Calculated properties

According to r2SCAN+rVV10, the reaction OH* + N2H4 → NHNH2* + H2O (surface group's replacement) on hydroxylated α-Al2O3(0001), with 15.3 bridging OH per nm² (1.37 nm² cell) has a zero-point energy correction to the activation barrier from the adsorbed state of -0.16 eV, a ΔZPE‡ relative to the separated reactants of -0.12 eV and a ZPE correction to the pre-reaction adsorption energy of 0.04 eV.